Task: estimate the GGA-PBEsol result for C interface diffusion at the Cu(111) ∥ Ru(0001) CSL interface (13:12 coincidence cell, rotation angle 16.1°, Ru strained by -2.7% and -2.7%) (remark: the same calculation in r2SCAN missed its lab check; an idealized interface).
Answer: energy difference between interstitial C and the most stable state of C there 0.00 eV